Computed values

Crystal & Functional & Remark & Result \\
\hline
hexagonal CdSe(10-10) on top of tetragonal Ag2BaGeS4(001) & r2SCAN+rVV10 & - & work of separation 0.50 J/m²; shortest distance across 2.66 Å; interface dipole 0.50 eV \\
ZrN/InAlAs2(001) stack & r²SCAN & - & interface energy 1.54 J/m² \\
amorphous SiO2/largely crystalline HfO2 with a mixed oxide layer of 75% Mo and 25% Ge & r²SCAN & a learned potential made the glass & threshold shift -0.179 V; added thickness 4.104 Å; energy per cation from its crystalline oxide -0.004 eV \\
interface of PbTiO3 with KNbO3 on KNbO3(001) & a dielectric-dependent hybrid with spin–orbit coupling & this method failed a lab check: barrier for electrons & electron barrier from the first layer into the second -0.469 eV \\